formula, space group, system, functional, remark, conduction-band effective mass [m_e]
Te₂O₂SeS, Pm, +2% isotropic strain within the (001) plane, DFT-LDA, -, 0.27
CO₂ (carbon dioxide), R3̄m, -, rVV10, -, 0.80
In₂ScB₂N₅, R3m, -, LAK, -, 0.27
NaSnF₂Cl, P2₁/m, -, DFT-LDA, -, 0.78
Ge₃S₄Se₂, -, "isolated sheet, lattice parameters set to Sn₃S₄Se₂ values", r2SCAN meta-GGA, doubtful, 0.35
CsRb₂Ag₃As₂ (cesium rubidium silver arsenide), R3̄m, "-4.5% (0001) biaxial strain, out-of-plane dimension fixed", TASK, -, 0.30
GaAlP2, P3m1, -, DFT (PBEsol), doubtful, 0.31
C₇H₆N₂, P2₁, pressure: 1 GPa, SCAN+rVV10, -, 2.80